DFT results

Formula  Space group  System  observed  Method  Calculated E_gap [eV]
cubic BaPbGe2O6  Fm-3m  -  -  HSE12  1.35
orthorhombic RbH2SI  Pmma  -  -  HISS  5.18
CdAlGaSe3Te  P1  -1.5% biaxial strain in the (100) plane  -  r2SCAN+SOC  2.05
stibnite diantimony trisulfide  Pnma  -  band gap 1.7 eV (0 K)  r2SCAN50  3.83